Calculated properties

An S atom (in F4S, which has no bond to the surface; bonded to 4 F) of reacted SF6 (split into F4S (with no bond to the surface) and 2 × F (on Ti)) on (111) surface of TiN with a full oxygen overlayer where the next nitrogen layer would lie and hydrogen on every third oxygen atom (coverage 1.08 per nm²) was studied in PBEsol ΔSCF on r2SCAN+rVV10 geometries (remark: not checked against measurements; an idealized termination; other products may be lower; a charge-transfer final state, so the main line may lie higher), where its S 2p3/2 CLS relative to S coordinated to 6 F in an isolated SF₆ molecule, with the pre-adsorption surface work function added equals -7.87 eV.
Within RPBE ΔSCF on r2SCAN+rVV10 geometries, an S atom (bonded to C) of intact adsorbed COS on clean Ir(111) (coverage 0.98 per nm²) (remark: not checked against measurements; at best metastable, as a reacted form is lower) is found to have a S 2p3/2 binding energy shift relative to S bonded to C in gas-phase COS (work function of the adsorbate-free surface added) of -3.30 eV.
An S atom (in F4S; bonded to 4 F) of reacted SF6 (split into F4S (on Co) and 2 × F (on Co)) on clean Co(0001) (coverage 1.19 per nm²) was studied in RPBE ΔSCF on r2SCAN+rVV10 geometries (remark: not checked against measurements; other products may be lower), where its S 2p3/2 CLS relative to S coordinated to 6 F in an isolated SF₆ molecule, with the pre-adsorption surface work function added equals -6.82 eV.
Within RPBE ΔSCF on r2SCAN+rVV10 geometries, an S atom (bonded to H and C, and to Ti of the surface) of intact adsorbed MeSH on bare C54-TiSi2(001) (coverage 0.64 per nm²) (remark: not checked against measurements; the thin slab distorts; the surface is metastable, as it has a lower form) is found to have a core-level S 2p3/2 binding-energy shift (relative to S bonded to H and C in gaseous MeSH, after adding the adsorbate-free surface's work function) of -1.81 eV.
Within r2SCAN ΔSCF on r2SCAN+rVV10 geometries, an S atom (bonded to H and C, and to 2 Ru of the surface) of intact adsorbed PhSH on bare Ru(0001) (coverage 0.99 per nm²) (remark: not checked against measurements; at best metastable, as a reacted form is lower) is found to have a core-level S 2p3/2 binding-energy shift (relative to S bonded to H and C in gaseous PhSH, after adding the adsorbate-free surface's work function) of -0.19 eV, an initial-state part of the S 2p3/2 shift (relative to S bonded to H and C in gaseous PhSH, after adding the adsorbate-free surface's work function) of 2.93 eV and a final-state (screening) part of the S 2p3/2 shift (relative to S bonded to H and C in gaseous PhSH, after adding the adsorbate-free surface's work function) of -3.12 eV.
Within PBEsol ΔSCF on r2SCAN+rVV10 geometries, an S atom (bonded to H and C, and to 2 W of the surface) of intact adsorbed EtSH on clean W(110) (coverage 0.88 per nm²) (remark: not checked against measurements; at best metastable, as a reacted form is lower) is found to have a core-level S 2p3/2 binding-energy shift (relative to S bonded to H and C in gaseous EtSH, after adding the adsorbate-free surface's work function) of -0.21 eV.
Within PBEsol ΔSCF on r2SCAN+rVV10 geometries, an S atom (bonded to H and C, and to 2 Rh of the surface) of intact adsorbed EtSH on bare Rh(111) (coverage 1.01 per nm²) (remark: not checked against measurements; at best metastable, as a reacted form is lower) is found to have a core-level S 2p3/2 binding-energy shift (relative to S bonded to H and C in gaseous EtSH, after adding the adsorbate-free surface's work function) of 0.08 eV.
An S atom (in SH; bonded to H, and to Si of the surface) of reacted H2S (split into SH (on Si) and H (on Si)) on p(2×2) asymmetric-dimer reconstruction of clean Si(100) (coverage 0.85 per nm²) was studied in PBEsol ΔSCF on r2SCAN+rVV10 geometries (remark: not checked against measurements; other products may be lower), where its S 2p3/2 core-level shift with respect to S bound to 2 H atoms in gaseous H₂S equals -3.06 eV.